Computed values

compound & symmetry & functional & result \\
\hline
SrFe4O7 & P-31c & HSE06 & calculated minimum direct band gap 3.41 eV \\
sodium bismuth sulfide NaBi3S5 & P-1, No. 2 & HSEsol & calculated minimum direct band gap 1.93 eV; density 5.78 g/cm^3; E_compound − E_competing phases 22 meV per atom \\
Zr-Au-Ga compound ZrAuGa & F-43m, No. 216 & r2SCAN & calculated minimum direct band gap 0.88 eV \\
Ca3Mg2O2N2 & R-3m, No. 166 & HSE06 & calculated minimum direct band gap 3.99 eV; density 3.15 g/cm^3; E_compound − E_competing phases 8 meV per atom \\
Bi2OF4 & P-1, No. 2 & HSE06 & calculated minimum direct band gap 5.68 eV \\
TaO(AsO4) & C2 & r²SCANh & calculated minimum direct band gap 5.41 eV; density 6.45 g/cm^3; E_compound − E_competing phases 24 meV per atom \\
TeS4O14 & P2_1/c, No. 14 & HSE06 & calculated minimum direct band gap 5.22 eV; bandgap calculated with spin–orbit coupling (SOC) 5.04 eV \\
CsCuTe2SeS & P212121 & HSE06 & calculated minimum direct band gap 1.69 eV; bandgap calculated with spin–orbit coupling (SOC) 1.40 eV \\
B8AsP & R3m, No. 160 & HSE06 & calculated minimum direct band gap 2.46 eV \\
calcium magnesium aluminum carbide Ca4MgAl10C10 & P3m1, No. 156 & HSE06 & calculated minimum direct band gap 2.23 eV \\
Cs2WO2Cl4 & Imm2 & HSE06 & calculated minimum direct band gap 4.17 eV; bandgap calculated with spin–orbit coupling (SOC) 4.09 eV \\
calcium silver tantalum oxide Ca2AgTaO6 & P2_1/m, No. 11 & HSE06 & calculated minimum direct band gap 1.87 eV \\
sodium thallium sulfide NaTlS & Pnma, No. 62 & r2SCAN & calculated minimum direct band gap 1.03 eV \\
Zn2SnSiSb4 & I-4, No. 82 & HSE06 & calculated minimum direct band gap 0.92 eV; bandgap calculated with spin–orbit coupling (SOC) 0.69 eV; density 5.37 g/cm^3; E_compound − E_competing phases 31 meV per atom \\
Re4Ge2Si5 & P-4c2, No. 116 & HSE06 & calculated minimum direct band gap 1.22 eV \\
Lu2W3O12 & Pm & HSE06 & calculated minimum direct band gap 5.96 eV \\